r2SCAN predicts that KTaSe$_2$ [P6$_3$/mmc] has an electronic dielectric constant of 10.70, a minimum optical phonon frequency at q = 0 of 35 cm⁻¹ and a frequency of the highest optical mode at the Γ point (LO–TO splitting included) of 267 cm⁻¹.

r2SCAN, of the electrons alone, at long wavelengths gives BaNdO(BO$_3$) [R32] an optical refractive index of 1.868 and a birefringence of 0.033.

r2SCAN+rVV10 predicts that TiO(OH)2 [Imm2] has a formation enthalpy of -2.13 eV per atom.

r2SCAN+D4 predicts that VO(OH)$_2$ [Amm2] has a total magnetic moment per atom of 0.00 μ_B/atom.

at 0 K, r2SCAN+rVV10 predicts that ZnN$_2$H$_4$Te [P2$_1$] has a largest clamped electro-optic coefficient of 1.63 pm/V, a highest clamped EO figure of merit n³r of 19.1 pm/V and a clamped n³r/ε in the optimal direction (ε parallel to the applied field) of 2.87 pm/V.

r2SCAN+D4 gives AuICl$_2$ [P3$_1$21] a formation enthalpy of -0.24 eV per atom.

r2SCAN gives Tb$_2$MgPd [P4/mmm] (remark: 4f moments left out) a total magnetic moment per atom of 0.00 μ_B/atom.

HSE06 gives Rh$_2$UO$_6$ [P$\bar{3}$1m] a theoretical band-gap energy of 2.52 eV.

r2SCAN+rVV10 with independent particles and r2SCAN+rVV10's gap gives Ba$_2$NF [R$\bar{3}$m] (gap: own, wavelength: 589, thickness: 500) a spread in the absorption edge across light polarizations of 0.20 eV, an abs. coeff. (589 nm) of 6.65 per μm, a photovoltaic efficiency limit for an absorber thickness of 500 nm of 26.8 % and an ε$_∞$ (IPA) of 5.40.

r2SCAN+rVV10 predicts that SiS$_4$ [I$\bar{4}$2d] has a theoretical minimum direct energy gap of 1.74 eV.

r2SCAN predicts that UBeB$_{12}$ [F$\bar{4}$3m] has a TDDFT absorption depth at 30.4 nm of 31.3 nm, a TDDFT absorption depth at 58.4 nm of 6.8 nm, a 30.4 nm reflectivity calculated with time-dependent DFT of 1.96 % and a 58.4 nm reflectivity calculated with time-dependent DFT of 33.0 %.

r2SCAN gives LaTaON$_2$ [I2$_1$2$_1$2$_1$] an electronic dielectric constant of 9.37, a wavenumber of the softest optical phonon of -90 cm⁻¹, a frequency of the highest optical mode at the Γ point (LO–TO splitting included) of 975 cm⁻¹, a maximum refractive index n over all polarization directions of 3.16 and a max. principal BEC of Ta of 9.78 e.